Calculated properties

formula & space group & system & theory & remark & result \\
\hline
C$_{4}$H$_{16}$Cl$_{4}$FeN$_{2}$ & No. 14 & at 1 GPa & r²SCAN+D3(BJ) & - & longest distance from Fe to its first shell of neighbours 2.312 Å; change in volume -7.285 % \\
Mn$_{2}$CoFe$_{3}$ & No. 12 & -0.8% biaxial strain in the (001) plane & GGA-PBEsol & doubtful & longest distance from Fe to its first shell of neighbours 2.470 Å; strain normal to the (001) plane 0.577 % \\
NiCoFe$_{5}$Mn & No. 71 & -1.5% biaxial strain in the (001) plane & GGA-PBEsol & - & longest distance from Fe to its first shell of neighbours 2.417 Å; strain normal to the (001) plane 2.048 % \\
Co$_{2}$FeTi$_{2}$ & No. 71 & -2% uniaxial strain along [001] & GGA-PBEsol & - & longest distance from Fe to its first shell of neighbours 2.316 Å; mean transverse strain 0.625 % \\
FeS$_{2}$I & No. 12 & +3% biaxial strain in the (001) plane & GGA-PBEsol & - & longest distance from Fe to its first shell of neighbours 2.294 Å; strain normal to the (001) plane -1.656 % \\
Fe4Co4PtNi & Amm2 & at 5 GPa & GGA-PBEsol & - & longest distance from Fe to its first shell of neighbours 2.553 Å; change in volume -2.329 % \\
Ni$_{3}$Co$_{3}$FeMn & No. 66 & -1% biaxial strain in the (001) plane & r²SCAN & - & longest distance from Fe to its first shell of neighbours 2.524 Å; strain normal to the (001) plane 1.419 % \\
Fe$_{2}$AgSbTe$_{4}$ & No. 39 & - & GGA-PBEsol & - & longest distance from Fe to its first shell of neighbours 2.541 Å \\
NiCo$_{2}$Fe$_{5}$ & No. 35 & -2% uniaxial strain along [100] & GGA-PBEsol & - & longest distance from Fe to its first shell of neighbours 2.431 Å; mean transverse strain 0.868 % \\
Ni$_{3}$Pd$_{2}$PtMnFe & No. 6 & at 4.5 GPa & GGA-PBEsol & - & longest distance from Fe to its first shell of neighbours 2.699 Å; change in volume -2.015 % \\
Fe$_{4}$Mn & No. 12 & +2.4% biaxial strain in the (001) plane & GGA-PBEsol & - & longest distance from Fe to its first shell of neighbours 2.504 Å; strain normal to the (001) plane -1.405 % \\
PtFeMnTi & No. 47 & - & GGA-PBEsol & - & longest distance from Fe to its first shell of neighbours 2.787 Å \\
Ag2FeSnS4 & Fmm2 & -2% biaxial strain in the (001) plane & GGA-PBEsol & - & longest distance from Fe to its first shell of neighbours 2.237 Å; strain normal to the (001) plane 2.690 % \\
FeNbTi$_{3}$ & No. 12 & at 4 GPa & r²SCAN & - & longest distance from Fe to its first shell of neighbours 2.590 Å; change in volume -2.531 % \\
beta-bismuth ferrite & - & - & r²SCAN & not the ground state & longest distance from Fe to its first shell of neighbours 2.051 Å \\
Ni$_{7}$PtCoFe$_{3}$ & No. 47 & -1% biaxial strain in the (001) plane & GGA-PBEsol & - & longest distance from Fe to its first shell of neighbours 2.571 Å; strain normal to the (001) plane 1.146 % \\